## zincblende NbN (F-43m), (110)-oriented surface, 6.7 Å film
GGA-PBE results
DOS near E_F (about ±0.2 eV): 0.219 states/eV per atom

## L12 Fe3Ge, (111)-oriented surface, 4.1 Å film
GGA-PBE results
DOS near E_F (about ±0.2 eV): 1.031 states/eV per atom
spin polarisation near the Fermi level: -51.82 %
maximum atom-resolved spin moment: 2.306 μ_B

## ordered CoAs0.5Sb0.5 (Cm), (010)-oriented surface, 16.4 Å film
r²SCAN results
DOS near E_F (about ±0.2 eV): 0.646 states/eV per atom

## VNiSi (F-43m), (110)-oriented surface, 5.8 Å film
GGA-PBE results
remark: doubtful
DOS near E_F (about ±0.2 eV): 0.579 states/eV per atom
spin polarisation near the Fermi level: -3.76 %

## HfWO4 (Cmmm), (010)-oriented surface, 13.9 Å film
GGA-PBEsol results
DOS near E_F (about ±0.2 eV): 0.659 states/eV per atom

## bcc Fe (Im-3m)
GGA-PBEsol results
DOS near E_F (about ±0.2 eV): 0.930 states/eV per atom
average Fermi velocity: 4.080 10⁵ m/s
spin polarisation near the Fermi level: 47.75 %
maximum atom-resolved spin moment: 2.192 μ_B
experiment: ordered moment = 2.18 μB (for Fe, net of 3d and 4s parts, neutron diffraction)

## HfSeTe (P3m1), sheet, 3 layers
optB88-vdW results
DOS near E_F (about ±0.2 eV): 0.206 states/eV per atom

## Heusler MnNi2Sn, (110)-oriented surface, 6.3 Å film
GGA-PBE results
DOS near E_F (about ±0.2 eV): 0.571 states/eV per atom
spin polarisation near the Fermi level: -13.35 %
maximum atom-resolved spin moment: 4.189 μ_B

## La2BiO2 (I4/mmm), (100) surface, 4.1 Å film
GGA-PBE results
DOS near E_F (about ±0.2 eV): 0.434 states/eV per atom

## ordered Hf0.5Ti0.5Si (R-3m), (11-20)-oriented surface, 7.6 Å film
GGA-PBE results
DOS near E_F (about ±0.2 eV): 0.814 states/eV per atom

## InBi, (100)-oriented slab, about 12 Å thick
GGA-PBEsol results
remark: doubtful
DOS near E_F (about ±0.2 eV): 0.573 states/eV per atom

## HfCoIrSi2 (Cmme), (110)-oriented surface, 9.5 Å film
WC results
DOS near E_F (about ±0.2 eV): 0.626 states/eV per atom
maximum atom-resolved spin moment: 0.018 μ_B